Computed values

| formula | space group | system | method | result |
|---|---|---|---|---|
| ordered Zr0.5Ti0.5SiSe | No. 99 | - | GGA-PBEsol | enthalpy of formation -1.06 eV per atom |
| FeGaAl | I4mm | at 6 GPa | r²SCAN | volume 12.1 A^3/atom |
| cubic perovskite GeTiO3 | - | - | rev-vdW-DF2+U | median of the energy distribution of optical transitions 4.680 eV; Poisson's ratio (Hill) 0.293; vL (polycrystal) 7.944 km s⁻¹; speed of sound (shear waves, polycrystal) 4.298 km s⁻¹; Debye temperature from elastic constants 626.0 K |
| AuInSnTe4 | I-4 | - | MACE-MPA-0 (machine-learned potential) | min. optical phonon freq. at Γ (imag. as negative) 29.41 cm^-1 |
| RbMnBi | P4/nmm | - | PBEsol+SOC | net magnetization 0.00 μB/atom |
| intermetallic LaYCo | No. 71 | - | PET-OMat-S (machine-learned potential) | enthalpy of formation -0.12 eV per atom |
| laitakarite (Bi4Se3) | - | +1.2% uniaxial strain along [0001] | r2SCAN+D3(BJ) | mean transverse strain ε_trans -0.275 % |
| intermetallic SmMn2Sn2 | No. 139 | - | SCAN+rVV10 | near-Fermi-level density of states (DOS, window half-width ≈ 0.2 eV) 1.351 states/eV per atom; electron spin polarization in an energy window around EF 71.04 %; maximum spin magnetic moment on a single atom 5.466 μB |
| intermetallic SrCd6ZnAg3 | No. 38 | at 2 GPa | r²SCAN | first-shell Cd bond distance (max.) 3.469 angstrom; relative volume variation -3.037 % |
| KNa2Au3AsP | No. 8 | R3m order | r2SCAN0 | theoretical energy band gap 1.29 eV |
| Fe4Ga3Si (iron gallium silicide) | No. 229 | - | r²SCAN | net magnetization 0.97 μB/atom |
| In2GaAlSb2As2 | Cm | - | GGA-PBEsol | theoretical energy band gap 0.00 eV |
| ZrNb5Ir2 | P-4m2 | - | GGA-PBEsol | enthalpy of formation -0.44 eV per atom |
| Sn3S5Te | No. 157 | - | PET-MAD-S 1.6+D3(BJ) (machine-learned potential) | Voigt–Reuss–Hill shear modulus 18.10 GPa; VRH Young's modulus 45.72 GPa; single-crystal elastic constant C11 111.3 GPa; single-crystal elastic constant C12 39.62 GPa; single-crystal elastic constant C13 11.31 GPa; single-crystal elastic constant C33 25.40 GPa |
| CuSbSeTe | No. 166 | - | HSE06+D3(BJ) | theoretical smallest valence-to-conduction band gap at the same k-point 0.961 eV |
| intermetallic AuCu3 | No. 25 | - | GGA-PBEsol | near-Fermi-level density of states (DOS, window half-width ≈ 0.2 eV) 0.294 states/eV per atom; average electron speed at the Fermi level 9.326 10⁵ m/s |
| intermetallic MoMg6 | No. 225 | - | r²SCAN | D_calc 2.615 g/cm³; average nearest-neighbor distance ⟨dNN⟩ 3.005 angstrom; lattice parameter a 8.501 angstrom; Mo-site bond length averaged over the 12 nearest neighbours 3.005 angstrom |
| Li2MgY3S6 (lithium magnesium yttrium sulfide) | No. 12 | - | r2SCAN+SOC | enthalpy of formation -2.08 eV per atom |
| ScNi4Zn | F-43m | +1.5% biaxial strain in the (001) plane | GGA-PBEsol | volume 12.5 A^3/atom |
| Pb5ZnS2Te4 | Cm | - | HSE | theoretical smallest valence-to-conduction band gap at the same k-point 1.544 eV |
| Mg3SiO | No. 221 | - | RPA@r2SCAN | enthalpy of formation -1.15 eV per atom |
| ordered Ta0.25Nb0.75O2F | No. 25 | - | TASK | theoretical energy band gap 3.01 eV |
| MgZn2O3 (magnesium zinc oxide) | No. 119 | +2% biaxial strain in the (110) plane, other dimensions held | PET-OMat-S (machine-learned potential) | strain-induced change in total energy 7.769 meV/atom; avg. in-plane stress (+ = tension) 4.815 GPa |
| Rb2LaReN4 (rubidium lanthanum rhenium nitride) | No. 82 | - | GGA-PBEsol | enthalpy of formation -0.65 eV per atom |